{"formula": "NbNi3", "sg": "P63/mmc", "xc": "PBEsol", "density of states within about 0.2 eV of the Fermi level [states/eV per atom]": 0.556}
{"formula": "MnFePd3Ni3", "sg": "C2/m", "xc": "HSE06", "remark": "doubtful: the cell isn't fully relaxed", "density of states within about 0.2 eV of the Fermi level [states/eV per atom]": 0.244, "spin polarisation near the Fermi level [%]": -18.80, "shear modulus (Hill average) [GPa]": 29.58, "Young's modulus (Hill average) [GPa]": 79.10, "largest spin moment on one atom [μB]": 4.360, "Poisson's ratio (Hill average)": 0.337}
{"formula": "Ta4Ga3Al", "sg": "Pmm2", "case": "+1% uniaxial strain along [001]", "xc": "HSE06", "density of states within about 0.2 eV of the Fermi level [states/eV per atom]": 0.199, "energy relative to the unstrained cell [meV/atom]": 1.184, "uniaxial stress, positive in tension [GPa]": 2.367}
{"formula": "MgZrPdAg", "sg": "F-43m", "xc": "vdW-DF-cx", "density of states within about 0.2 eV of the Fermi level [states/eV per atom]": 0.798, "mean Fermi velocity [10⁵ m/s]": 3.935}
{"formula": "Cu4AuIn", "sg": "C2/m", "xc": "vdW-DF-C09", "density of states within about 0.2 eV of the Fermi level [states/eV per atom]": 0.297}
{"formula": "LaAu2Li2", "sg": "I4/mmm", "xc": "PBEsol", "density of states within about 0.2 eV of the Fermi level [states/eV per atom]": 0.478, "shear modulus (Hill average) [GPa]": 19.84, "Young's modulus (Hill average) [GPa]": 53.03, "elastic constant C11 [GPa]": 74.73, "elastic constant C12 [GPa]": 55.14, "elastic constant C13 [GPa]": 38.29}
{"formula": "Nb2W3Pt", "sg": "Cmmm", "xc": "SG4", "density of states within about 0.2 eV of the Fermi level [states/eV per atom]": 1.007}
{"formula": "Co5Al4Pb", "sg": "P4/mmm", "xc": "HISS", "density of states within about 0.2 eV of the Fermi level [states/eV per atom]": 0.256, "spin polarisation near the Fermi level [%]": -20.64, "largest spin moment on one atom [μB]": 1.917}
{"formula": "NbMoW5", "sg": "Cm", "xc": "r2SCAN", "density of states within about 0.2 eV of the Fermi level [states/eV per atom]": 0.376}
{"formula": "MnCoAl", "sg": "I4mm", "case": "using the MnCoGa cell parameters", "xc": "PBEsol+SOC", "density of states within about 0.2 eV of the Fermi level [states/eV per atom]": 0.956, "largest spin moment on one atom [μB]": 2.577, "largest orbital moment on one atom, in size [μB]": 0.054}
{"formula": "UCoGa", "sg": "P-62m", "case": "+0.8% biaxial strain in the (0001) plane", "xc": "LDA", "density of states within about 0.2 eV of the Fermi level [states/eV per atom]": 1.534, "spin polarisation near the Fermi level [%]": 47.81, "largest spin moment on one atom [μB]": 0.890}
{"formula": "CoTaMo4", "sg": "Cmmm", "xc": "PBEsol+SOC", "density of states within about 0.2 eV of the Fermi level [states/eV per atom]": 1.022, "largest spin moment on one atom [μB]": 1.437, "largest orbital moment on one atom, in size [μB]": 0.113}
{"formula": "Pd4Ag2ZnCd", "sg": "P4/mmm", "xc": "LDA", "density of states within about 0.2 eV of the Fermi level [states/eV per atom]": 0.249}
{"formula": "Ca3Ag2Ga", "sg": "P4/mmm", "case": "(100) plane strained biaxially by +1%", "xc": "HISS", "density of states within about 0.2 eV of the Fermi level [states/eV per atom]": 0.526, "energy relative to the unstrained cell [meV/atom]": 1.097, "mean in-plane stress, positive in tension [GPa]": 0.695}
{"formula": "NiPd3Ge4", "sg": "Pm", "xc": "SOGGA11", "density of states within about 0.2 eV of the Fermi level [states/eV per atom]": 0.300}
{"formula": "TaPt", "sg": "Pm-3m", "case": "using the TaCo cell parameters", "xc": "MS2", "density of states within about 0.2 eV of the Fermi level [states/eV per atom]": 1.132, "mean Fermi velocity [10⁵ m/s]": 5.601}
{"formula": "ZrNbCN", "sg": "Pmma", "case": "(001) biaxial strain, ε∥ = +1%, ε⊥ = 0", "xc": "PBEsol", "density of states within about 0.2 eV of the Fermi level [states/eV per atom]": 0.249, "energy relative to the unstrained cell [meV/atom]": 4.867, "mean in-plane stress, positive in tension [GPa]": 6.929}
{"formula": "PtAu2AgIn2", "sg": "R3m", "case": "under an applied pressure of 6 GPa", "xc": "HSE06", "density of states within about 0.2 eV of the Fermi level [states/eV per atom]": 0.302}
{"formula": "BaCu2Sb2", "sg": "P4/nmm", "xc": "r2SCAN+D3(BJ)", "density of states within about 0.2 eV of the Fermi level [states/eV per atom]": 0.342}
{"formula": "L12 TiCo3", "case": "(110) plane strained biaxially by -1.5%", "xc": "WC", "density of states within about 0.2 eV of the Fermi level [states/eV per atom]": 1.365, "mean Fermi velocity [10⁵ m/s]": 2.359, "largest spin moment on one atom [μB]": 0.000}
{"formula": "Tl2NiH4", "sg": "I4/mmm", "xc": "mTASK", "density of states within about 0.2 eV of the Fermi level [states/eV per atom]": 0.162}
{"formula": "BaCaBi", "sg": "P4/nmm", "xc": "PBEsol", "density of states within about 0.2 eV of the Fermi level [states/eV per atom]": 1.747, "shear modulus (Hill average) [GPa]": 9.38, "Young's modulus (Hill average) [GPa]": 25.20, "elastic constant C11 [GPa]": 42.43, "elastic constant C12 [GPa]": 18.91, "elastic constant C13 [GPa]": 17.16}
{"formula": "PtTi4Al5", "sg": "P4/m", "case": "+2.4% uniaxial strain parallel to [001]", "xc": "PBEsol", "density of states within about 0.2 eV of the Fermi level [states/eV per atom]": 0.599, "energy relative to the unstrained cell [meV/atom]": 1.698, "uniaxial stress, positive in tension [GPa]": 1.472}
{"formula": "Zr3Rh2Ga4", "sg": "P-6", "xc": "rVV10", "density of states within about 0.2 eV of the Fermi level [states/eV per atom]": 0.372}